First-principles data

| compound | symmetry | system | method | remark | energy of substitution [eV] |
|---|---|---|---|---|---|
| defect chalcopyrite HgGa2S4 | I-4 | Al substituting for Hg, 1 in 5 | LDA | doubtful: it includes the strain energy of another functional's geometry | -0.83 |
| Ta3NbC4 | Pm-3m | Hf substitutional on Nb, 1-in-4 replacement | PBE | - | -0.80 |
| orthorhombic PdSi | - | Sb substitutional on Si, 1-in-16 replacement | PBE | - | 0.99 |
| Re2Ru3Pd3 | P-1 | Au substitutional on Ru (next to 5 Pd, 3 Re and 4 Ru), 1-in-12 replacement | r2SCAN | doubtful: it includes the strain energy of another functional's geometry | 0.34 |
| FeCoNi | I4mm | Al substituting for Fe, 1 in 9 | PBE | - | -1.02 |
| AgAlO2 | P6_3/mmc | N substitutional on O, 1-in-16 replacement | PBEsol | - | 4.88 |
| GaAlN2 | P3m1 | C substitutional on N (site 3 of 6), 1-in-24 replacement | PBEsol | - | 4.92 |
| InAl2As3 | P3m1 | Sn substituting for Al (site 1 of 2), under -1% of biaxial strain in the (0001) plane ({111} on the underlying cubic axes), 1 in 8 | PBEsol | - | 1.47 |
| HfZrTiN3 | P3m1 | Sn substitutional on Hf, 1-in-4 replacement | optB88-vdW | doubtful: it includes the strain energy of another functional's geometry | 7.22 |
| In3Ga3P2As4 | Pm | S substituting for P (next to 1 Ga and 3 In), 1 in 4 | PBEsol | doubtful | -0.14 |
| CsCl-type CsBr | Pm-3m | Se substituting for Br, 1 in 16 | PBEsol | - | 3.13 |
| In2SeS | P-6m2 | Bi substitutional on Se, 1-in-8 replacement | LDA | doubtful: it includes the strain energy of another functional's geometry | 2.01 |